First-principles data

crystal	symmetry	system	functional	remark	result
O6 Pb1 Sr2 Zr1	P4/mmm, tetragonal	-	SevenNet-l3i5 (machine-learned potential)	-	wavenumber of the lowest-lying optical phonon at the Brillouin zone centre (negative if imaginary) -173.0 1/cm
C12 Li1 Mg1	P6/mmm, hexagonal	-	GGA-PBE	-	wavenumber of the lowest-lying optical phonon at the Brillouin zone centre (negative if imaginary) 88.12 1/cm
zinc-blende GaSb	F-43m, cubic	+3% uniaxial strain along [110]	MACE-MPA-0 (machine-learned potential)	-	wavenumber of the lowest-lying optical phonon at the Brillouin zone centre (negative if imaginary) 193.6 1/cm
Hg3 S2 Te1	P3m1, trigonal	-	r²SCAN	-	wavenumber of the lowest-lying optical phonon at the Brillouin zone centre (negative if imaginary) 14.06 1/cm
Co6 Si3 Sn3 Ti1	P3m1, trigonal	-	PET-OMat-S (machine-learned potential)	-	wavenumber of the lowest-lying optical phonon at the Brillouin zone centre (negative if imaginary) -100.0 1/cm
CdS	P63/mmc	-1% uniaxial strain along [11-20]	GGA-PBEsol	-	wavenumber of the lowest-lying optical phonon at the Brillouin zone centre (negative if imaginary) 59.12 1/cm
Mn2 Se1 Te1	P4/mmm, tetragonal	-	GGA-PBE	not the ground state	wavenumber of the lowest-lying optical phonon at the Brillouin zone centre (negative if imaginary) 26.50 1/cm
I1 Mg1 Sc1 Se2	I-4m2, tetragonal	+2.25% shear strain between [001] and [100]	GGA-PBEsol	-	wavenumber of the lowest-lying optical phonon at the Brillouin zone centre (negative if imaginary) 35.49 1/cm; direction-averaged optical dielectric constant 5.936; long-wavelength refractive index n_∞ averaged over polarisation directions 2.437
C1 Er1 In1 Nb1	P6_3mc, hexagonal	-	SevenNet-0 (machine-learned potential)	-	wavenumber of the lowest-lying optical phonon at the Brillouin zone centre (negative if imaginary) 32.64 1/cm
beta-SrCN2	-	-	MACE-MPA-0 (machine-learned potential)	-	wavenumber of the lowest-lying optical phonon at the Brillouin zone centre (negative if imaginary) 182.9 1/cm
β-quartz SiO2	-	+1.5% biaxial strain in the (0001) plane	PET-OMat-S (machine-learned potential)	-	wavenumber of the lowest-lying optical phonon at the Brillouin zone centre (negative if imaginary) -69.52 1/cm
Ba1 Ca1 O6 Ti2	Imm2, orthorhombic	-	GGA-PBEsol	-	wavenumber of the lowest-lying optical phonon at the Brillouin zone centre (negative if imaginary) -102.3 1/cm; direction-averaged optical dielectric constant 5.897; long-wavelength refractive index n_∞ averaged over polarisation directions 2.428
Al2PAs	P3m1	-2.4% uniaxial strain along [0001]	GGA-PBEsol	-	wavenumber of the lowest-lying optical phonon at the Brillouin zone centre (negative if imaginary) 77.70 1/cm; direction-averaged optical dielectric constant 8.943
L10 TiGa	P4/mmm	-1.2% biaxial strain in the (001) plane	r²SCAN	-	wavenumber of the lowest-lying optical phonon at the Brillouin zone centre (negative if imaginary) 204.4 1/cm
O1 Pb1	-	2D form, on the lattice of SnO	GGA-PBEsol	doubtful: it relaxed to a cell whose proportions differ from the given one's by over 8%	wavenumber of the lowest-lying optical phonon at the Brillouin zone centre (negative if imaginary) 62.55 1/cm
Bi1 Ge2 In3 Se8	C222, orthorhombic	-	PET-OMAD-S (machine-learned potential)	-	wavenumber of the lowest-lying optical phonon at the Brillouin zone centre (negative if imaginary) -83.61 1/cm